Simulation summary

Within ωB97M-V//ωB97X-D3(BJ), the gas-phase dissociation CCl2I⁺ → CClI + Cl⁺ (remark: not checked against measurements) is found to have a dissociation energy at 0 K of 8.24 eV.

A pair made of hydrogen in an interstitial position and a substitutional yttrium impurity at the hafnium site in monoclinic HfO2 (charge 0, C1 symmetry, local vibrational mode: the highest of 2, mainly a stretch of O-H) was studied in HSE06 at r2SCAN's lattice, where its harmonic wavenumber equals 3583 cm-1.

Within r2SCAN+rVV10, the removal of one surface atom as Ni(g) on initially bare Ni(100), after adsorbing 12.5 S per nm² (0.96 nm² cell) (remark: not checked against measurements; a rebuilt layer, which a real surface needn't reach; an upper bound; this coverage is unstable against its neighbours, or a lower structure was missed) is found to have a removal energy (at the easiest site found, with any ligands taken from the surface) of 5.43 eV.

Within r2SCAN-D4/SMD//B3LYP-D4 with 12 explicit outer waters, [Al(H2O)6]^3+ + C4H5NO4^2- = [Al(C4H5NO4)(H2O)3]^+ + 3 H2O (aqueous) (ligand, in any protonation state: L-aspartate) (remark: the same calculation in ωB97M-V/SMD missed its lab check; the method's mean absolute error on like measurements is 1.9 log units) is found to have a log10 of the binding constant at 25 °C of 12.4.

A Br atom (bonded to 2 Ir of the surface; one of 2 alike) of reacted SiBr4 (split into Br2Si (on Ir) and 2 × Br (on Ir)) on uncovered (111) face of iridium (coverage 0.98 × 10¹⁴ cm⁻²) was studied in RPBE ΔSCF on r2SCAN+rVV10 geometries (remark: not checked against measurements; other products may be lower), where its core-level Br 3d5/2 binding-energy shift (relative to Br bonded to Si in gaseous SiBr4, after adding the adsorbate-free surface's work function) equals -2.40 eV.

SiF2* → SiF* + F* on Mo(110) was studied in harmonic transition-state theory on optB88-vdW//rev-vdW-DF2 (remark: the same calculation in rev-vdW-DF2 missed its lab check on barriers), where its log10 of the forward rate constant in s⁻¹ (200 °C) equals 9.2, its log10 of the forward rate constant in s⁻¹ (300 °C) equals 9.7, its log10 of the forward rate constant in s⁻¹ (400 °C) equals 10.1, its log10 of the backward rate constant in s⁻¹ (300 °C, per site at unit coverages) equals 6.0 and its log10 of the reaction probability per collision from the gas (300 °C) equals 0.0.

the gas-phase reaction SiPh(NMe2)3 → Si(NMe2)3 + Ph was studied in a collision-limit estimate on ωB97M(2)//PBE0-D3(BJ) (remark: not checked against measurements), where its log10 of an upper bound on the high-pressure rate constant in s⁻¹ (200 °C) equals -28.0, its log10 of an upper bound on the high-pressure rate constant in s⁻¹ (300 °C) equals -19.5 and its log10 of an upper bound on the high-pressure rate constant in s⁻¹ (400 °C) equals -13.6.

Within RPBE on r2SCAN geometries, diffusion of interstitial silicon in WN [#221] (remark: not checked against measurements; a structure wasn't relaxed in its final electronic state) is found to have a migration barrier (in all three dimensions) of 6.47 eV and a solution energy at the highest saddle (against bulk Si) of 6.25 eV.

5-layer MoS2 with AbA CaC AcA CaC AbA stacking (atomic planes listed from the bottom, A/B/C for anions and a/b/c for cations) was studied in rev-vdW-DF2 with spin-orbit coupling (remark: not checked against measurements), where its mean electrostatic potential at layer 2's atoms minus layer 1's (from the bottom) equals 69.7 mV, its mean electrostatic potential at layer 3's atoms minus layer 2's (from the bottom) equals -0.2 mV, its mean electrostatic potential at layer 4's atoms minus layer 3's (from the bottom) equals 0.2 mV and its mean electrostatic potential at layer 5's atoms minus layer 4's (from the bottom) equals -69.7 mV.

CH3NH2* on Si-terminated TiSi2(021) (C49 phase, cell with a < c < b) was studied in detailed balance with unit sticking on RPBE//rev-vdW-DF2 (remark: the same calculation in rev-vdW-DF2 missed its lab check on binding energies), where its log10 of the desorption rate constant in s⁻¹ (200 °C) equals 11.8, its log10 of the desorption rate constant in s⁻¹ (300 °C) equals 12.5 and its log10 of the desorption rate constant in s⁻¹ (400 °C) equals 13.0.

Within scalar-relativistic MP2, an isolated pair of neutral K and Mn atoms (lowest electronic state found, spin-unrestricted) (remark: less sure, as one determinant describes the pair poorly; unlike r2SCAN's) is found to have a net number of unpaired spins (2.2 Å apart) of 6.

Within ωB97M-V//ωB97X-D3(BJ), the CoClBr + Cl⁻ channel of DEA to gaseous CoCl2Br (remark: not checked against measurements) is found to have a thermochemical threshold energy at 0 K of -1.95 eV.